crystal	space group	system	functional	result
MoNbAs₂	Pc	-	r²SCAN	electronic density of states near the Fermi level (within about 0.4 eV) 0.493 states/eV per atom; modulus of rigidity (Hill average) 102.1 GPa; Hill Young's modulus EH 258.3 GPa; polycrystalline Poisson's ratio ν (Hill average) 0.265; polycrystalline P-wave velocity 6.183 km s⁻¹; isotropic aggregate VS 3.497 km s⁻¹
Cu₂CaSb₂O₄Se₂	I4/mmm	-	N12	electronic density of states near the Fermi level (within about 0.4 eV) 0.383 states/eV per atom
Co₄Rh	P-6m2	-	r²SCAN+rVV10	electronic density of states near the Fermi level (within about 0.4 eV) 0.838 states/eV per atom; spin polarization near EF -58.26 %; maximum spin magnetic moment on a single atom 2.098 μB
Al₆CuPt₂	Immm	neutral Al antisite on the Pt site, 36-atom cell	HSE	electronic density of states near the Fermi level (within about 0.4 eV) 0.309 states/eV per atom
YAgAl	P31m	neutral Al interstitial, 54-atom cell	r²SCAN+D3(BJ)-ATM	electronic density of states near the Fermi level (within about 0.4 eV) 0.501 states/eV per atom
Al₇Cu₂NiPt₂	Cm	-	r²SCAN+rVV10+SOC	electronic density of states near the Fermi level (within about 0.4 eV) 0.413 states/eV per atom
FeW15B8	Imm2	-	optB86b-vdW	electronic density of states near the Fermi level (within about 0.4 eV) 0.548 states/eV per atom; spin polarization near EF -7.73 %; maximum spin magnetic moment on a single atom 1.380 μB
AlPdMg₅	P4/mmm	-	r²SCAN	electronic density of states near the Fermi level (within about 0.4 eV) 0.340 states/eV per atom
Pt₉TaHf₂	P4/mmm	neutral Hf vacancy, 24-atom cell	GGA-PBEsol	electronic density of states near the Fermi level (within about 0.4 eV) 0.397 states/eV per atom
CuNiLi₂O₄	P2/m	Pt incorporated on the Ni sublattice, 1 in 4	HSE	electronic density of states near the Fermi level (within about 0.4 eV) 0.115 states/eV per atom
La4InCl5	P-1	neutral La vacancy (next to 4 Cl and 2 In), 30-atom cell	r²SCAN	electronic density of states near the Fermi level (within about 0.4 eV) 0.433 states/eV per atom
D019 Co₃Mo	-	Re incorporated on the Mo sublattice, 25% Re	GGA-PBEsol	electronic density of states near the Fermi level (within about 0.4 eV) 0.962 states/eV per atom; spin polarization near EF 0.45 %; net magnetic moment of the simulation cell (spin only) 3.069 μB; maximum spin magnetic moment on a single atom 0.312 μB
Al₅FeHf	P4/mmm	-	r²SCAN	electronic density of states near the Fermi level (within about 0.4 eV) 0.376 states/eV per atom
Fe2CoGe	F-43m	-	GGA-PBEsol	electronic density of states near the Fermi level (within about 0.4 eV) 0.641 states/eV per atom; spin polarization near EF 0.07 %; maximum spin magnetic moment on a single atom 2.658 μB
FeIr3Zn2	Cmmm	neutral Zn vacancy (site 1 of 3), 36-atom cell	GGA-PBEsol	electronic density of states near the Fermi level (within about 0.4 eV) 0.729 states/eV per atom; spin polarization near EF 25.17 %; net magnetic moment of the simulation cell (spin only) 22.13 μB; maximum spin magnetic moment on a single atom 2.991 μB
YAsTe	P4/nmm	neutral As vacancy, 48-atom cell	HSE	electronic density of states near the Fermi level (within about 0.4 eV) 0.284 states/eV per atom
Zr6PdBi2	P31m	neutral Zr vacancy (13-fold site), 27-atom cell	HSE	electronic density of states near the Fermi level (within about 0.4 eV) 0.634 states/eV per atom
ZrRhPdNi	Pmmm	Au substituting for Rh, 1 in 8	WC	electronic density of states near the Fermi level (within about 0.4 eV) 0.762 states/eV per atom; maximum spin magnetic moment on a single atom 0.001 μB
HfSn3S7Te	P3m1	-	r²SCAN+D3(BJ)	electronic density of states near the Fermi level (within about 0.4 eV) 0.125 states/eV per atom
TiWCo4	P-6m2	neutral Co vacancy (site 2 of 3), 36-atom cell	r²SCAN	electronic density of states near the Fermi level (within about 0.4 eV) 1.161 states/eV per atom; spin polarization near EF -20.94 %; net magnetic moment of the simulation cell (spin only) 34.31 μB; maximum spin magnetic moment on a single atom 1.667 μB
IrRu	Cm	neutral Ir vacancy (site 4 of 5), 30-atom cell	HSE	electronic density of states near the Fermi level (within about 0.4 eV) 0.749 states/eV per atom
Ti5Zn2Al	I4/mmm	V substituting for Ti (next to 4 Al and 8 Ti), 1 in 20	r²SCAN	electronic density of states near the Fermi level (within about 0.4 eV) 0.969 states/eV per atom
Al₃RhCa₂	R-3m	neutral Rh vacancy, 24-atom cell	mBEEF	electronic density of states near the Fermi level (within about 0.4 eV) 0.484 states/eV per atom
Y5SbBi4	Immm	neutral H interstitial, 30-atom cell	DFT-LDA	electronic density of states near the Fermi level (within about 0.4 eV) 0.211 states/eV per atom
Co₃IrZr₂	R-3m	-	r²SCAN	electronic density of states near the Fermi level (within about 0.4 eV) 1.137 states/eV per atom
Sn₂Ge₅Si	Pm	-	HSE	electronic density of states near the Fermi level (within about 0.4 eV) 0.022 states/eV per atom
Pd₂LuSi₂	I4/mmm	Au incorporated on the Pd sublattice, 1 in 10	GGA-PBEsol	electronic density of states near the Fermi level (within about 0.4 eV) 0.459 states/eV per atom
In₃FeSc₃Ge₂	P31m	-	GGA-PBEsol	electronic density of states near the Fermi level (within about 0.4 eV) 0.573 states/eV per atom
Ga₄Pt₃IrLa₂	C222	-	HSE	electronic density of states near the Fermi level (within about 0.4 eV) 0.460 states/eV per atom
Sr2Pd3InSn4	P-4m2	-	r²SCAN+SOC	electronic density of states near the Fermi level (within about 0.4 eV) 0.414 states/eV per atom
PtAg2Cu5	Cm	-	BLYP	electronic density of states near the Fermi level (within about 0.4 eV) 0.316 states/eV per atom
Sn₃Ge₇Si₆	Cm	neutral Sn vacancy (site 2 of 3), 32-atom cell	HSE	electronic density of states near the Fermi level (within about 0.4 eV) 0.130 states/eV per atom